Within transition-state theory on r2SCAN+rVV10, the reaction NH3(g) → NH2* + H* (dissociative adsorption) at two neighbouring top atoms (bare C and bare C) on otherwise H-covered 4H-SiC(000-1) (0.98 nm² cell) (remark: this method missed its lab check on barriers; a spin crossing wasn't calculated) is found to have a log10 of the gas-surface reaction rate in s⁻¹ per free site at a reactant gas pressure of 1 Torr and 1350 °C of 4.5 and a log10 of the gas-surface reaction rate in s⁻¹ per free site at a reactant gas pressure of 1 Torr and 1600 °C of 4.2.